## ZrTi<sub>2</sub>Se<sub>6</sub>, neutral Ti vacancy in a sheet, supercell size: 27 atoms, reference: pure elements
PET-OMAD-S (machine-learned potential) results
formation enthalpy: 4.89 eV

## double perovskite LiLa<sub>2</sub>MoO<sub>6</sub>, neutral Li vacancy, supercell size: 40 atoms, reference: pure elements
r²SCAN+D3(BJ) results
remark: doubtful: it includes the strain energy of another functional's geometry
formation enthalpy: 2.88 eV

## Mg<sub>3</sub>Ga<sub>13</sub> (Amm2), neutral Ga vacancy (site 1 of 7), 32-atom supercell, Mg-rich conditions
DFT (LDA) results
remark: doubtful: it includes the strain energy of another functional's geometry
formation enthalpy: 0.48 eV

## Zr3Rh2AuAl3 (P-62m), neutral N interstitial, 27-atom cell, from the pure elements
hybrid DFT (HSE06) results
remark: doubtful: it includes the strain energy of another functional's geometry
formation enthalpy: -0.83 eV